[PET-MAD-S 1.6 (machine-learned potential)] CdZn₅S₅Se [Cm, #8], neutral Se-on-S antisite defect (site 4 of 5), 36-atom simulation cell, with respect to the elemental phases: E_form = 0.25 eV
[PBEsol] Cd₄MgHgZn₂Te₈ [Imm2, #44]: me* = 0.06 m₀
[PBEsol] YScSb2, (001) film, about 8 Å thick ({110} on the underlying cubic axes): electronic DOS in a window of about ±0.2 eV centered on the Fermi energy = 0.253 states/eV per atom
[HSE06] Co₂WSi₂ [I4/mmm, #139], Nb-on-W substitution, 1/5 substitution: substitution energy E_sub = -2.44 eV
[HSE06] BaAg₂Al₂(100) [P4/nmm, #129], film thickness 6.9 Å: E_vac − EF = 3.12 eV
[PBEsol] Mg₂In₃ [R3̄m, #166], neutral In-on-Mg antisite defect, supercell size: 35 atoms, chemical potential limit: In-rich (remark: doubtful: it relaxed to a cell whose proportions differ from the given one's by over 8%): E_form = 0.00 eV
[HSE06] ordered Cd₀.₆Zn₀.₄Te [Cm, #8]: ΔEf = -0.60 eV/atom
[HSE06] sillimanite (Al₂SiO₅) [Pnma, #62], C-on-O substitution (next to 1 Al and 1 Si), 1/20 substitution: cell parameter a = 7.740 Å, lattice parameter b = 5.760 Å, lattice parameter c = 7.539 Å, ⟨dNN⟩ (dopant site, 2-fold coordination) = 1.825 Å, relative change in volume per atom = 1.122 %
[PBEsol] Ir₈In(110) [I4/mmm, #139], film thickness 11.6 Å: E_vac − EF = 5.55 eV
[r2SCAN] In₄BiTe₂ [I4₁/amd, #141], P-on-Te substitution, 1/8 substitution: cell parameter a = 9.697 Å, lattice parameter c = 9.595 Å, ⟨dNN⟩ (dopant site, 6-fold coordination) = 2.804 Å, relative change in volume per atom = -2.394 %
[PBEsol] Cd₂ZnS₂Te(112̄0) [P3m1, #156], film thickness 8.3 Å: conduction band minimum below the vacuum level = 4.09 eV
[HSE06] Ti₃NbGe₅Si₃ [P2, #3]: electronic DOS in a window of about ±0.4 eV centered on the Fermi energy = 0.234 states/eV per atom
[r2SCAN] Ba₂Ag₃In₄Ga [C222, #21], Pb-on-In substitution (site 3 of 3), 1/12 substitution: electronic DOS in a window of about ±0.4 eV centered on the Fermi energy = 0.508 states/eV per atom
[r²SCAN+rVV10] NiAs-type PtSn [P6₃/mmc, #194]: electronic DOS in a window of about ±0.4 eV centered on the Fermi energy = 0.354 states/eV per atom
[HSE06] SrAl2S4 [Cccm], neutral S vacancy (site 2 of 2), 28-atom cell: calculated maximum gap around the Fermi energy = 2.712 eV, calculated energy of the lowest unoccupied state relative to the highest occupied state = 2.712 eV
[r2SCAN] Sc6BiSe3 [P21/m], (100) surface, 10.0 Å film: mean nearest-neighbour distance = 2.699 Å, vertical distance between the film's topmost and bottommost nuclei = 8.698 Å, shortest interatomic distance = 2.577 Å
[r2SCAN] Tl₂TeCl₂Br₄(110) [C2/m, #12], film thickness 11.9 Å: conduction band minimum below the vacuum level = 4.22 eV
[PBEsol] Sn₃Ge₃Si₈ [R3m, #160], neutral Sn-site vacancy (site 1 of 3), 42-atom simulation cell, with respect to the elemental phases (remark: doubtful: a label or description may not fit the structure that was computed): E_form = 1.62 eV
[r2SCAN] CdZnSeTe [Pmn21], Ga substituting for Zn, 1 in 8: cell parameter a = 4.347 Å, lattice parameter b = 8.762 Å, lattice parameter c = 6.040 Å, ⟨dNN⟩ (dopant site, 4-fold coordination) = 2.656 Å, relative change in volume per atom = 1.274 %
[r²SCAN+rVV10] TlHfSe2Cl [P21/m], (010) surface, 11.3 Å film: calculated Eg = 1.89 eV
[PET-OMat-S (machine-learned potential)] Cd₂Hg₂ZnS₅ [Cm, #8], neutral Cd-on-Hg antisite defect (site 1 of 2), 50-atom simulation cell, with respect to the elemental phases: E_form = -1.05 eV
[HISS+SOC] PtPdCu₂(110) [Fm3̄m, #225], film thickness 10.5 Å: calculated Eg = 0.00 eV
[PBEsol] BaSeP2O8 [C2/m] (remark: doubtful): me* = 1.00 m₀
[r²SCAN+rVV10] Cs₂La₂SSe₃ [P3m1, #156], As-on-Se substitution (site 3 of 3), 1/12 substitution: net spin magnetization integrated over the cell = 1 μ_B, maximum local spin moment = 0.557 μ_B
[PBEsol] CoGa2Al6 [Immm], (001) surface, 12.4 Å film (remark: doubtful: the k-mesh, or the interpolation on it, may be too coarse): E_vac − EF = 4.49 eV
[MS-B86bl] Y₃Ir₂In₄ [P6̄, #174], Au-on-Ir substitution (next to 3 In and 6 Y), 16.7% Au doping: electronic DOS in a window of about ±0.4 eV centered on the Fermi energy = 0.548 states/eV per atom
[r2SCAN] SrCa₂Te₃(010) [Immm, #71], film thickness 12.8 Å: conduction band minimum below the vacuum level = 2.63 eV
[HSE06] Ba₈SiGeBr₈ [P1̄, #2]: calculated Eg = 0.94 eV
[r2SCAN] ReIr₄ [I4/m, #87]: bulk modulus K = 380 GPa
[mBEEF] ZrZn₃ [P6₃/mmc, #194], neutral Zr-site vacancy, cell size N_atoms = 24: electronic DOS in a window of about ±0.4 eV centered on the Fermi energy = 0.417 states/eV per atom
[r2SCAN] WMoIrAg [Pmm2, #25]: ΔEf = 0.20 eV/atom
[PBEsol+D3] Ga4Se3S [Pmn21], neutral Ga vacancy (site 1 of 4), 32-atom cell, from the pure elements (remark: doubtful: it includes the strain energy of another functional's geometry): E_form = 2.55 eV